SCAN0 predicts that In2GaAlSb4 (space group P-4m2) has a calculated electronic band gap of 1.44 eV. r2SCAN0 gives NaAlPH (space group P63mc) (at 5 GPa) a calculated electronic band gap of 3.88 eV. HSE12s gives TaTiSb (space group P4/nmm) a calculated electronic band gap of 0.00 eV. BEEF-vdW gives Hg2Sn2As3Sb (space group C2) a calculated electronic band gap of 0.00 eV. PBEsol+D4 predicts that CsK2OI (space group P4/mmm) has a calculated electronic band gap of 0.50 eV. B3PW91 gives SnGe4Se4Te (space group R3m) a calculated electronic band gap of 0.87 eV. HSE06+D3 predicts that GeSeSO8 (space group Cm) (remark: doubtful: it relaxed to a cell whose proportions differ from the given one's by over 8%) has a calculated electronic band gap of 5.23 eV. HSE06 gives BeCd3Te4 (space group P3m1) a calculated electronic band gap of 1.82 eV.